Computed values

We ran r2SCAN+SOC on KTlCu$_{4}$Nb$_{2}$S$_{8}$ [Pm] (remark: doubtful: the cell and its end members may not have kept one structure) and found that its mixing energy relative to KCu$_{2}$NbS$_{4}$ and TlCu$_{2}$NbS$_{4}$ in the Ama2 structure is -0.251 meV atom⁻¹.